Simulation summary

r²SCAN run on hexagonal KTa3MoSi8N16 (P-6m2, #187) finished: magnetic moment per atom = 0.00 μ_B/atom
r²SCAN run on Ca2Pt8P (Amm2) finished: magnetic moment per atom = 0.00 μ_B/atom